Simulation summary

Calculations on Ag2HgSiSTe3 in Cm with GGA-PBEsol yield an energy of formation of -0.1 eV per atom.
With SevenNet-0 (machine-learned potential), we obtain for CaZn2GaSi in I-4m2 a lowest optical phonon at the zone centre (negative if imaginary) of 55.42 cm⁻¹.
With WC, we obtain for Hg1 Mg1 Mo2 N4 in No. 164 a calculated band gap of 0.0 eV.
With r²SCAN, we obtain for AcHgO6I in P312 (-3% biaxial strain in the (0001) plane) a volume of 15 Å³ per atom.
Calculations on Au2 Ga1 In1 Te4 in No. 121 with r²SCAN yield a lowest optical phonon at the zone centre (negative if imaginary) of 11.17 cm⁻¹.
Calculations on Bi4 Ge1 Te7 in No. 164 (shear strain of +3% between the [1-100] and [0001] directions) with GFN1-xTB (tight binding) (remark: without LO-TO splitting) yield a top optical phonon of 196 cm⁻¹.
Calculations on K1 La1 O6 Sn2 in No. 12 with GGA-PBEsol yield an elastic Debye temperature of 333.7 K.
With HSE06+D3(BJ), we obtain for Ga3 S2 Se1 Te3 Tl3 in No. 1 (3 GPa) a calculated band gap of 0.0 eV.